With DFT (r2SCAN), we obtain for MgK₂SiSe₄ in I4̄2m, #121 a calculated Eg^dir of 2.038 eV. Calculations on Mn₂HfWO₈ in Cmmm, #65 with MS-PBEl yield a volume of 12 Å^3/atom.